BBe2CsF2O3 [R32] by r2SCANh -> static dielectric constant 4.9
K3NaSe8Sn3 [P4/nbm] by r2SCAN+rVV10 -> bulk modulus 20 GPa